Compound  Space group  Method  Result
CaMg2Au2Zn2  No. 166  DFT (r2SCAN)  shortest Au–Zn bond length 2.60 Å; shortest Mg–Au bond length 2.78 Å; shortest Ca–Zn bond length 3.25 Å
Cs3AlSb2  Ibam  r2SCAN+rVV10  shortest Al–Sb bond length 2.76 Å; Cs–Cs nearest-neighbor distance 3.68 Å; shortest Cs–Sb bond length 3.70 Å
AgAu2In2  No. 127  DFT (r2SCAN)  shortest Au–In bond length 2.78 Å; shortest Ag–Au bond length 2.88 Å
La12SnSi5  No. 71  DFT (r2SCAN)  Si–Si nearest-neighbor distance 2.39 Å; shortest La–Si bond length 3.08 Å; shortest La–Sn bond length 3.49 Å